formula; case; method; remark; energy change from the stoichiometric interface (relative to O2 and F2 at 0 K, uncorrected) [eV per O replaced]
a shorted capacitor of polar (Pca21) ZrO2 (001) between Ti-ended TiN(111) electrodes; 8 cation planes thick, rock-salt TiN strained to fit the film, abrupt single-domain model, polarization counted from cubic fluorite, with 1/2 O removed and 1/2 F added for each outermost cation at its top interface, polarized away from the top interface; spin-polarized r2SCAN+rVV10 on geometries relaxed without spin; "not checked against measurements; includes any change in the interface's reconstruction"; 0.94